We ran transition-state theory on optB88-vdW//r²SCAN+rVV10 on the reaction O-H* + AsH3 → O-AsH2* + H2 on methylated a-SiO₂ representing SiOCH, with surface densities of 2.8 nm⁻² for Si-CH₃ and 1.4 nm⁻² for OH (1.45 nm² cell, gas at 10 Pa) (remark: not checked against measurements; one patch of a glass that a learned potential made; the slab may have a lower form) and found that its common logarithm of k_des in s⁻¹ for the volatile product at 250 °C is 12.3.